1. nickel germanide (Ni2Ge) in P4/nmm, +2% (001) biaxial strain: LAK calculated band gap Eg 0.0 eV
2. Pb2NbIrO6 in Fm-3m: BLYP heat of formation -1.6 eV per atom
3. Co2AlInO8 in P-1, spins ferromagnetic: PBEsol magnetization M 0.3 μ_B/atom
4. ZnHgSSe in P63mc: vdW-DF-C09 heat of formation -0.5 eV per atom
5. SiCl3At in Pmn21: rev-vdW-DF2 conduction-band effective mass 0.73 m_0
6. Ba5LiZn4 intermetallic in P4/mmm: PBEsol heat of formation -0.1 eV per atom
7. indium gallium aluminum nitride (In2Ga3Al3N8) in P3m1: HSE06 conduction-band effective mass 0.23 m_0
8. Al4Cu2AsPSe4 in C222: HSE06 calculated band gap Eg 1.9 eV
9. Ag4SeF2 in P2/m: HSE06 DOS near EF (about ±0.2 eV) 0.091 states/eV per atom
10. Sc4NiIn3 in P4/mmm, spins ferromagnetic: SOGGA11 magnetization M 0.1 μ_B/atom
11. MoCo4Al5 intermetallic in P4/mmm, +1.2% (001) biaxial strain: HSE06 cell volume per atom 12 Å^3/atom
12. NpP in P63/mmc: PET-OMat-S (machine-learned potential) (remark: doubtful: it relaxed to a cell whose proportions differ from the given one's by over 8%) frequency of the lowest Γ-point optical mode (negative values denote imaginary frequencies) 71.34 1/cm